First-principles data

Task: estimate the HSE06 result for BaLaAlO4 [#19] (temperature: 600).
Answer: c-axis lattice thermal conductivity at 600 K from the Boltzmann transport equation with HSE06 1.32 W/m-K

Task: estimate the HSE06 result for andalusite (Al2SiO5) (temperature: 600).
Answer: c-axis lattice thermal conductivity at 600 K from the Boltzmann transport equation with HSE06 6.64 W/m-K